First-principles data

According to PBEsol, ZnNiH3 [Pm-3m] has a lowest optical phonon at the zone centre (negative if imaginary) of -80.50 cm⁻¹.
According to PET-OMat-S+D3(BJ) (machine-learned potential), zirconium germanate (ZrGeO₄) [I4̄m2, tetragonal] has a lowest optical phonon at the zone centre (negative if imaginary) of 149.4 cm⁻¹, a mean lattice thermal conductivity at 300 K of 8.587 W/(m K), a lattice thermal conductivity across the c axis at 300 K of 9.481 W/(m K), a lattice thermal conductivity along the c axis at 300 K of 6.798 W/(m K) and a mean lattice thermal conductivity at 300 K with a single isotope of each element of 8.655 W/(m K).
At the MACE-MPA-0 (machine-learned potential) level, ZrTaNb₂N₄ [Pmm2, orthorhombic] shows a lowest optical phonon at the zone centre (negative if imaginary) of 134.3 cm⁻¹.
At the PET-OMat-S (machine-learned potential) level, magnesium germanium nitride (MgGeN₂) [I4̄2d, tetragonal] (at a pressure of 3 GPa) shows a lowest optical phonon at the zone centre (negative if imaginary) of 247.1 cm⁻¹, a mean lattice thermal conductivity at 300 K of 56.22 W/(m K), a lattice thermal conductivity across the c axis at 300 K of 56.10 W/(m K), a lattice thermal conductivity along the c axis at 300 K of 56.44 W/(m K) and a mean lattice thermal conductivity at 300 K with a single isotope of each element of 62.18 W/(m K).
At the GFN1-xTB (tight binding) level, wurtzite InAs [P63mc] (+1% uniaxial strain along [11-20]) shows a lowest optical phonon at the zone centre (negative if imaginary) of 14.77 cm⁻¹.
At the r2SCAN level, Au₂ZnGeTe₄ [I4̄, tetragonal] shows a lowest optical phonon at the zone centre (negative if imaginary) of 18.73 cm⁻¹.
According to PBEsol, BaSr₂Ga₄O₉ [R32, rhombohedral] (lattice fixed to that of BaSr₂In₄O₉) has a lowest optical phonon at the zone centre (negative if imaginary) of -235.3 cm⁻¹.
At the SevenNet-0 (machine-learned potential) level, LaScGa4 [P6/mmm] shows a lowest optical phonon at the zone centre (negative if imaginary) of 21.62 cm⁻¹.